DFT results

## AcAgHP [P4/nmm, #129], +3.6% [100]/[001] shear strain
SevenNet-0 (machine-learned potential) results
lowest zone-center optical phonon frequency (negative if imaginary): 54.98 cm^-1

## scandium sesquiselenide [Immm, #71], uniaxial strain ε = -0.5% along [010]
PET-OMat-S (machine-learned potential) results
V/N: 24.7 Å³/atom

## LuZn6Zr [P-6m2, #187]
DFT-PBEsol results
enthalpy of formation: -0.29 eV atom⁻¹

## AuCa3Pt2 [P4/mmm, #123]
DFT-HSE06 results
theoretical electronic band gap: 0.00 eV

## pyrite titanium(IV) oxide
DD-RSH-CAM results
theoretical electronic band gap: 3.54 eV
lab value: TiO2 (phase not stated): band gap 3.0 eV (bulk)

## Na2InGaH4 [Amm2], +2.4% uniaxial strain along [001], other dimensions held
optB88-vdW results
strain energy per atom: 0.910 meV atom⁻¹
σ (uniaxial, tension positive): 0.924 GPa

## L12 Mn3Ge [Pm-3m], -2% biaxial strain in the (001) plane
optB86b-vdW results
V/N: 11.8 Å³/atom

## S6Te2V3W [P3m1, #156]
optB86b-vdW results
net magnetization: 0.20 μ_B/atom

## Pb2SSnTe2 [P3m1, #156], ε_biax = -0.8% in the (0001) plane
DFT-PBEsol results
remark: without LO-TO splitting
top zone-centre optical mode: 178 cm^-1

## Au2CuAgIn8 [I4/mmm]
DFT (LDA) results
remark: doubtful: it includes the strain energy of another functional's geometry
mixing energy relative to AuCuIn4 and AuAgIn4 in the P4/mmm structure: 0.447 meV atom⁻¹

## ditin trioxide [P2_1/c, #14]
DFT-PBEsol results
lowest zone-center optical phonon frequency (negative if imaginary): 62.44 cm^-1
mean electronic dielectric constant ε∞: 6.666
zero-frequency electronic refractive index (directional average): 2.582

## Cd4Hg3MgSe8 [P3m1, #156]
DFT-r2SCAN results
V/N: 28.8 Å³/atom